DFT results

Crystal; Case; Theory; Remark; Log10 of the uptake rate on NH-covered TiN over that on SiO2 (150 °C); Log10 of the uptake rate on NH-covered TiN over that on SiO2 (250 °C)
TiN(111), with a full layer of NH in the places of the next N versus amorphous SiO2 with 4.1 OH per nm²; "initial uptake of HfCl4 after the inhibitor (dimethylamino)trimethylsilane (100 Pa; a full layer wherever it stays), p_precursor = 10 Pa"; transition-state theory on optB88-vdW//r2SCAN+rVV10 (no better than guessing on published processes); "r2SCAN+rVV10 missed its lab check on sticking probabilities; first steps on ideal surfaces, not a film's selectivity; one patch of a glass that a learned potential made; the slab has a lower form; this approach missed its lab check on selectivity; uptake on SiO2 may be too high"; 12.7; 11.2